DFT results

r2SCAN run on SrLaMn2O6 in Fm-3m finished: net spin moment = 0.70 Bohr magnetons per atom
r2SCAN run on Ir9Si in P4/m finished: net spin moment = 0.00 Bohr magnetons per atom
r2SCAN run on TiNbMo in I4mm finished: net spin moment = 0.00 Bohr magnetons per atom
r2SCAN run on Fe2Co2RhIr3 in R3m finished: net spin moment = 1.89 Bohr magnetons per atom
r2SCAN+rVV10 run on TlFeS2 in C2/m finished: net spin moment = 0.00 Bohr magnetons per atom
PBE run on Cs2NiO2 in I4/mmm finished: net spin moment = 0.00 Bohr magnetons per atom
r2SCAN+rVV10 run on Hg3AsS4Cl in P6_3mc finished: net spin moment = 0.00 Bohr magnetons per atom
r2SCAN run on CsZr2Se6 in Immm finished: net spin moment = 0.00 Bohr magnetons per atom